Computed values

[HSE06-D3(BJ)//r2SCAN+rVV10 with a ωB97M-V cluster correction] Ge(111) with one Br on each top Ge atom, etch step (*Ge)3GeBr + NH3(g) → (*Ge)3Ge(NH2) + HBr(g) (NH3 replacing Br), surface area of 1.25 nm² per cell (remark: r2SCAN+rVV10 missed its lab check on barriers; a higher saddle may lie on the way; other bonds change too): activation energy E_a, referenced to the adsorbed state = 1.07 eV, relative energy of the transition state, with the separated reactants as zero = 0.93 eV, backward barrier from the adsorbed product state = 0.37 eV, overall barrier including desorption (largest rise from any state to a later one) = 1.07 eV
[ωB97M-V//r2SCAN+rVV10 with a CCSD(T) cluster correction] α-cristobalite SiO2(101) with 4.9 ≡Si-OH per nm² (one OH per surface Si bearing it), etch step (*NH)3SiF + HF(g) + NH3(g) → (*NH)2SiF2 + *NH2 + NH3(g) (HF breaking the Si-N back bond, with NH3 as the proton's relay; NH in place of three of the site's O neighbours), surface area of 1.63 nm² per cell (remark: r2SCAN+rVV10 missed its lab check on barriers; a higher saddle may lie on the way; the saddle covers only a later part of the step; the saddle covers only part of the step): activation energy E_a, referenced to the adsorbed state = 0.89 eV, relative energy of the transition state, with the separated reactants as zero = -0.40 eV, backward barrier from the adsorbed product state = 0.62 eV, overall barrier including desorption (largest rise from any state to a later one) = 0.89 eV
[r2SCAN+rVV10] Cl-passivated Si(111), reaction SiH4(g) + Cl* → SiH3* + HCl(g) (exchange with a surface group; the two bonds swap partners) at a surface Si atom, in-plane supercell area of 1.15 nm² (remark: not checked against measurements; a lower path may exist): forward barrier from the adsorbed state = 4.10 eV, energy of the activated complex with the isolated reactants taken as zero = 3.95 eV, backward activation energy from the adsorbed product complex = 3.50 eV, overall energy barrier including desorption (largest rise from any state to a subsequent one) = 4.10 eV
[rev-vdW-DF2//r2SCAN+rVV10] bare Rh(111), reaction RuO4 → RuO3* + O* (dissociative adsorption), 0.99 nm² cell (remark: r2SCAN+rVV10 missed its lab check on barriers; a barrierless path may exist; its electronic state is in doubt; r2SCAN+rVV10's magnetism here may be an artefact): E_a (relative to the adsorbed state) = 0.57 eV, ΔE‡ measured from the infinitely separated reactants = -2.36 eV, barrier for the reverse reaction = 0.95 eV